Rh2O3 in R-3c, no. 167 / r2SCAN shifted to the HSE06 gap / ordinary refractive index at 589 nm 3.56 / refractive index along the c axis at 589 nm 3.72
KGaPH in P3m1, no. 156 / r2SCAN / valence-band separation Ev1 − Ev2 0.00 eV
BaSr3Sb3 in P213, no. 198, Sb-121 Moessbauer spectrometry / r2SCAN+rVV10 / Sb IS vs. InSb 0.90 mm/s / Mössbauer quadrupole coupling of antimony -2.08 mm/s / principal EFG component Vzz at the Sb site 4.75 ×10²¹ V/m² / Sb-site field-gradient asymmetry parameter 0.51
SrCaMo2O8 in I-4m2, no. 119 / r2SCAN / average Bader charge of Sr 1.68 e / average Bader charge of Ca 1.68 e / average Bader charge of Mo 2.70 e / average Bader charge of O -1.10 e
MgRhPdGa in F-43m, no. 216 / r2SCAN / elastic constant C11 157 GPa / elastic constant C12 155 GPa / elastic constant C44 85.2 GPa
Cs3LaNd2Se6 in C2/m, no. 12 / r2SCAN+rVV10 shifted to the HSE06 gap / refractive index n for 589 nm light polarised normal to (001) 2.34 / refractive index n along [010] at λ = 589 nm 2.46 / n (E ∥ a, λ = 589 nm) 2.46
C9H10ClNO2 in P-1, no. 2 / r2SCAN+rVV10 / elastic constant C24 1.0 GPa / elastic constant C25 4.0 GPa / elastic constant C26 7.7 GPa / elastic constant C34 -2.6 GPa / elastic constant C35 6.3 GPa / elastic constant C36 3.1 GPa
C8H16MnN6O8 in P21/c, no. 14 / r2SCAN+rVV10 / principal EFG component Vzz at the Mn site 1.61 ×10²¹ V/m² / Mn-site field-gradient asymmetry parameter 0.74 / magnitude of e²qQ/h at the Mn site 12.9 MHz / frequency of the uppermost Mn NQR line 3.55 MHz